Computed values

| Compound | Symmetry | System | Theory | Remark | DOS within ~0.4 eV of E_F [states/eV per atom] |
|---|---|---|---|---|---|
| BaFe2Al9 | P6/mmm | (0001) plane strained biaxially by -1.5% | BLYP | doubtful | 0.527 |
| orthorhombic palladium diselenide | Pbca | - | r2SCAN | - | 0.575 |
| SnPb5C4Ge2 | P3m1 | at 2 GPa | LDA | - | 0.194 |
| Ge2Pb5C5 | P3m1 | at 1 gigapascals | optB86b-vdW | - | 0.323 |